First-principles data

MACE-MPA-0 (machine-learned potential) predicts that Sc5SiSe4S (C2/m) has an E_f of -1.56 eV per atom.
DFT-r2SCAN predicts that Ta3TiC4 (R-3m) has an E_f of -0.85 eV per atom.
vdW-DF-C09 predicts that Ta3Nb2W5 (P2/m) (remark: doubtful: it includes the strain energy of another functional's geometry) has an E_f of -0.07 eV per atom.
PET-OMat-S (machine-learned potential) predicts that Fe2Co3Pt5 (P4/mmm) has an E_f of -0.15 eV per atom.
PET-OMAD-S (machine-learned potential) gives ZrTiSn2Te8 (Cm) (remark: doubtful: it includes the strain energy of another functional's geometry) an E_f of -0.47 eV per atom.
SCAN gives Rb6TaNbSe6Te2 (Cm) (remark: doubtful: it includes the strain energy of another functional's geometry) an E_f of -1.19 eV per atom.
DFT (LDA) predicts that Pb3SnS3Se (R3m) (remark: doubtful: it includes the strain energy of another functional's geometry) has an E_f of -0.53 eV per atom.
DFT (LDA) predicts that HfZrTaTe2Se4 (Cm) (remark: doubtful: it includes the strain energy of another functional's geometry) has an E_f of -0.95 eV per atom.
DFT (LDA) predicts that Pt2Ag (P21/m) (remark: doubtful: it includes the strain energy of another functional's geometry) has an E_f of 0.02 eV per atom.
MS-PBEl gives Mn2AlSi (P4/mmm) (remark: doubtful: it includes the strain energy of another functional's geometry) an E_f of -0.25 eV per atom.
BLYP predicts that WCr (P4/nmm) (remark: doubtful: it includes the strain energy of another functional's geometry) has an E_f of 0.13 eV per atom.
DFT-HSE06 gives WAlO4 (Cmmm) (remark: doubtful: it includes the strain energy of another functional's geometry) an E_f of -2.46 eV per atom.
DFT-r2SCAN predicts that AuSb (R-3m) has an E_f of -0.02 eV per atom.
DFT-r2SCAN gives USSe (Pnma) an E_f of -1.74 eV per atom.
DFT-HSE06 gives Nb3CoSb (P21/m) an E_f of -0.09 eV per atom.
r²SCAN+rVV10 predicts that FeCoRu2Ga4 (I4mm) (remark: doubtful: it includes the strain energy of another functional's geometry) has an E_f of -0.21 eV per atom.